Calculations on titanium orthosilicate (TiSiO<sub>4</sub>) (space group F-43m) (lattice parameters set to GeSiO<sub>4</sub> values) with GGA-PBEsol yield a CBM effective mass of 2.95 m0. With WC, we obtain for silicon dioxide (SiO<sub>2</sub>) (space group Ima2) (-0.8% (001) biaxial strain) a CBM effective mass of 0.61 m0. When SiO2 (amorphous) is measured, the electron mass is 0.5 m_e (film, tunnelling effective mass, thermally grown thin oxide, Fowler-Nordheim tunnelling). Calculations on ordered Sc<sub>0.4</sub>In<sub>0.4</sub>Ga<sub>0.2</sub>N (space group Cm) with MS2 yield a CBM effective mass of 0.19 m0. With rSCAN, we obtain for PbCdS2 (space group P3m1) a CBM effective mass of 0.42 m0. With GGA-PBE, we obtain for ordered Zr<sub>0.25</sub>Ti<sub>0.75</sub>O<sub>2</sub> (space group Cm) (+2.4% (100) biaxial strain) a CBM effective mass of 2.55 m0. With GGA-PBEsol, we obtain for ordered Al<sub>0.5</sub>In<sub>0.5</sub>GaO<sub>3</sub> (space group P-3m1) a CBM effective mass of 0.24 m0. With GGA-PBEsol, we obtain for BeSeO4 (space group I-4) (on the lattice of BeSO4) a CBM effective mass of 0.71 m0. Calculations on ordered Mg<sub>0.5</sub>Cd<sub>0.5</sub>Te (space group P3m1) (-0.75% (0001) biaxial strain) with PBE+SOC yield a CBM effective mass of 0.12 m0.